Within r2SCAN+rVV10, the reaction O-H* + SiMe2(NMe2)2 → O-SiMe2(NMe2)* + HNMe2 (SiMe2(NMe2)2 = bis(dimethylamino)dimethylsilane) on hydroxylated monoclinic ZrO₂ (1̄11) surface with a bridging OH density of 4.5 nm⁻² (surface cell area 1.33 nm²) is found to have a H-N distance at the transition state (a bond that the reaction forms) of 1.05 Å, a Si-O distance at the transition state (a bond that the reaction forms) of 2.52 Å, a O-H distance at the transition state (a bond that the reaction breaks) of 1.67 Å, a Si-N distance at the transition state (a bond that the reaction breaks) of 1.88 Å, a lower bound on the transition state's imaginary frequency of 108 cm-1 and a zero-point correction to the transition-state energy (relative to the separated reactants) of 0.12 eV.
The reaction O-H* + Mo(NtBu)2(NMe2)2 → O-Mo(NtBu)(NHtBu)(NMe2)2* (Mo(NtBu)2(NMe2)2 = bis(tert-butylimido)bis(dimethylamido)molybdenum) on amorphous SiO₂ film surface with an areal OH density of 4.1/nm² (surface cell area 1.45 nm²) was studied in r2SCAN+rVV10 (remark: one patch of a glass that a learned potential made; the reference surface relaxed to a lower form; the slab has a lower form), where its H-N distance at the transition state (a bond that the reaction forms) equals 1.35 Å, its Mo-O distance at the transition state (a bond that the reaction forms) equals 3.40 Å, its O-H distance at the transition state (a bond that the reaction breaks) equals 1.16 Å and its lower bound on the transition state's imaginary frequency equals 618 cm-1.
The reaction O-H* + Mo(NMe2)4 → O-Mo(NMe2)3* + HNMe2 (Mo(NMe2)4 = tetrakis(dimethylamido)molybdenum) on amorphous TiO2 with 4.1 OH per nm² (1.46 nm² cell) was studied in r2SCAN+rVV10 (remark: one patch of a glass that a learned potential made), where its H-N distance at the transition state (a bond that the reaction forms) equals 1.49 Å, its Mo-O distance at the transition state (a bond that the reaction forms) equals 2.29 Å, its O-H distance at the transition state (a bond that the reaction breaks) equals 1.07 Å, its Mo-N distance at the transition state (a bond that the reaction breaks) equals 2.12 Å, its lower bound on the transition state's imaginary frequency equals 327 cm-1 and its zero-point correction to the transition-state energy (relative to the separated reactants) equals 0.14 eV.
Within r2SCAN+rVV10, the reaction toluidine → C7H8N* + H* (by C-H scission, with the H going to the surface's N; toluidine = p-toluidine) on clean TiN(100) surface (surface cell area 1.16 nm²) is found to have a H-N distance at the transition state (a bond that the reaction forms) of 1.25 Å, a C-H distance at the transition state (a bond that the reaction breaks) of 1.55 Å and a lower bound on the transition state's imaginary frequency of 1232 cm-1.
Within r2SCAN+rVV10, the reaction Si-H* + SiH2(NEt2)2 → Si-SiH2(NEt2)* + HNEt2 (ligand exchange on a hydrogen-ended surface) on Si(100)-(2×1), with one H on each dimer atom (1.18 nm² cell) (remark: crowded by its periodic images; the saddle covers only part of the step; the saddle may be that of another motion) is found to have a H-N distance at the transition state (a bond that the reaction forms) of 1.04 Å, a Si-Si distance at the transition state (a bond that the reaction forms) of 3.05 Å, a Si-H distance at the transition state (a bond that the reaction breaks) of 2.38 Å, a Si-N distance at the transition state (a bond that the reaction breaks) of 1.91 Å and a lower bound on the transition state's imaginary frequency of 38 cm-1.
Within r2SCAN+rVV10, the reaction O-H* + SiH3(NiPr2) → O-SiH3* + HNiPr2 (first ligand exchange) on Ge(100)-(2×1), with one OH and one H on each dimer, and every OH on the same side of the row (1.28 nm² cell) is found to have a H-N distance at the transition state (a bond that the reaction forms) of 1.08 Å, a Si-O distance at the transition state (a bond that the reaction forms) of 2.42 Å, a O-H distance at the transition state (a bond that the reaction breaks) of 1.53 Å, a Si-N distance at the transition state (a bond that the reaction breaks) of 1.85 Å and a lower bound on the transition state's imaginary frequency of 114 cm-1.
The reaction OH* → O* + H* (decomposition of an adsorbed fragment; the group's H moves to a surface N atom that is three or more bonds from its site, and its O atom bonds to a surface Ga atom that is two bonds from its site) at two bonded surface atoms (Ga-OH and N-H) on otherwise clean GaN(11-20) (1.14 nm² cell) was studied in r2SCAN+rVV10, where its H-N distance at the transition state (a bond that the reaction forms) equals 1.14 Å, its O-Ga distance at the transition state (a bond that the reaction forms) equals 2.22 Å, its O-H distance at the transition state (a bond that the reaction breaks) equals 1.43 Å and its lower bound on the transition state's imaginary frequency equals 722 cm-1.
The reaction NH2* + BuSH → SBu* + NH3 (BuSH = butanethiol) on aminated m-HfO₂(001) with 3.8 bridging NH₂/nm² and 3.8 bridging OH/nm² (surface cell area 1.06 nm²) was studied in r2SCAN+rVV10 (remark: the slab has a lower form), where its H-N distance at the transition state (a bond that the reaction forms) equals 1.38 Å, its Hf-S distance at the transition state (a bond that the reaction forms) equals 2.83 Å, its S-H distance at the transition state (a bond that the reaction breaks) equals 1.60 Å, its Hf-N distance at the transition state (a bond that the reaction breaks, shorter of two) equals 2.36 Å, its Hf-N distance at the transition state (a bond that the reaction breaks, longer of two) equals 2.46 Å and its lower bound on the transition state's imaginary frequency equals 817 cm-1.